r2SCAN+rVV10 run on single Cs atom on free-standing monolayer 1H-WS₂ with one S of the top layer substituted by O, transition-state structure for through-plane migration across the sheet finished: h above the central plane of the sheet = -0.20 angstrom, q_Bader(Cs) = 0.62 e, atomic moment of cesium by Hirshfeld analysis = 0.08 μ_B, total spin magnetic moment = 1 μ_B, r_min(Cs–O) = 2.34 angstrom, r_min(Cs–W) = 2.44 angstrom